Simulation summary

| formula | symmetry | functional | remark | top zone-centre optical mode [cm-1] |
|---|---|---|---|---|
| ZrCrN2 | P4/mmm | PET-OMat-S (machine-learned potential) | without LO-TO splitting | 527 |